Calculated properties

B₃P₂Sb [No. 156] by r2SCAN+SOC => volume 14 Å^3/atom